CuAl intermetallic in C2/m, N at a vacancy of Cu near Cu on Al's site, substituting one 2d Al atom, β = 125° by DFT-PBEsol (remark: not checked against measurements; a lower pair with a displaced host atom isn't counted; probably only metastable against splitting into two defects) → formation energy relative to that of N's most stable site (extreme Cu-rich limit, where a native defect costs no energy) 0.66 eV, formation energy relative to that of N's most stable site (extreme Al-rich limit, where a native defect costs no energy) 1.59 eV, formation energy relative to that of N's most stable site (chemical potentials midway between their two extremes) 1.13 eV
PdAl in P213, interstitial N next to a vacancy of Al by DFT-r2SCAN (remark: not checked against measurements) → formation energy relative to that of N's most stable site (extreme Pd-rich limit, where a native defect costs no energy) 0.54 eV, formation energy relative to that of N's most stable site (extreme Al-rich limit, where a native defect costs no energy) 2.36 eV, formation energy relative to that of N's most stable site (chemical potentials midway between their two extremes) 1.33 eV
platinum dialuminide in Fm$\bar{3}$m, off-center substitutional N at the Pt site by RPBE (remark: not checked against measurements; a lower pair with a displaced host atom isn't counted) → formation energy relative to that of N's most stable site (extreme Pt-rich limit, where a native defect costs no energy) 0.37 eV